Calculated properties

formula; symmetry; system; method; remark; result
a single Ta adatom at an A step (with a square microfacet) of Os(0001); -; -; transition-state theory on RPBE with r2SCAN+rVV10's prefactor; the same calculation in r2SCAN+rVV10 missed its lab check on barriers; "rate per path of hopping along the step's foot (25 °C) 1.6e-07 s⁻¹; rate per path of hopping along the step's foot (100 °C) 0.0012 s⁻¹; rate per path of hopping along the step's foot (250 °C) 32 s⁻¹; rate per path of hopping along the step's foot (400 °C) 9000 s⁻¹"
tetragonal (P42/nmc) Hf0.5Zr0.5O2 with Sn on 6.25% of the cation sites; -; clamped to the polar phase's (111) plane at +2% biaxial strain, in its own lowest orientation, one quasi-random Hf15Zr15Sn2O64 cell; r2SCAN+rVV10; the tetragonal cell is distorted, and is tetragonal only on average; "effective coordination number of O 3.2; mean bond length of O 2.129 Å"
amorphous Si2N2O with NH2, OH and NH surface densities of 1.7, 3.4 and 3.4 nm⁻², respectively; -; etch step (*NH)2(*O)Si(OH) + HCl(g) → (*NH)2SiCl(OH) + *OH (HCl breaking the Si-O back bond), site: Si, initial bonds: O 1.62 Å, O 1.66 Å, N 1.70 Å, N 1.73 Å, bond broken: 1.66 Å, cell area: 1.18 nm²; transition-state theory on RPBE//r2SCAN+rVV10; "r2SCAN+rVV10 missed its lab check on barriers; a higher saddle may lie on the way; its edge-sharing tetrahedra may be unusually reactive; one patch of a glass that a learned potential made; one site of one small amorphous model; the saddle covers only a later part of the step; the surface is metastable, as it has a lower form"; "log10 of the rate of crossing the barrier in s⁻¹ (from the gas at 1 Torr, per free site, 250 °C) -13.3; log10 of the rate of crossing the barrier in s⁻¹ (from the gas at 1 Torr, per free site, 600 °C) -6.8"
monoclinic ZrO2; P21/c; Cr_Zr, charge 0, spin 1, about C1 symmetry, nucleus: Cr with 6 O at 1.79 to 2.33 Å, part of the defect and with the most spin; PBEsol on HSE06 geometries; not checked against measurements; quadrupole coupling eQVzz/h of ⁵³Cr 16.9 MHz